## BNNb2 (space group #63)
GGA-PBEsol results
PBEsol temperature derivative of pressure at constant volume and 300 K: 5.15 MPa/K

## BeF3Li (space group #114)
r²SCAN results
clamped-ion dielectric permittivity ε(∞): 1.60

## Dy2O2Se (space group P-3m1)
r²SCAN results
calculated density: 8.43 g/cm^3
E_compound − E_competing phases: -98 meV per atom

## Cl10PtSc6 (space group #2), gap: G0W0, wavelength: 589, thickness: 30
r2SCAN+rVV10 with independent particles and G0W0's gap, where absorption reaches 1 per μm results
remark: by direct transitions alone, 0.16 eV above the indirect gap
photon energy at which the absorption coefficient reaches 1 μm⁻¹: 1.58 eV

## NiAs-type RhTe
r²SCAN results
calculated density: 9.58 g/cm^3
crystal binding energy relative to isolated atoms: 4.20 eV atom⁻¹
DOS at EF: 0.58 per eV per atom

## PoSb2Se2 (space group #166)
r2SCAN with spin-orbit coupling results
E_inv (r2SCAN, negative for inverted bands): -0.15 eV

## ordered Na0.5Li0.5Cl (space group #166)
r2SCAN+rVV10 results
calculated energy gap: 6.5 eV

## Ca3H2Sn (space group #63)
derived from G0W0 from r2SCAN results
calculated QP gap at the G0W0 level: 0.88 eV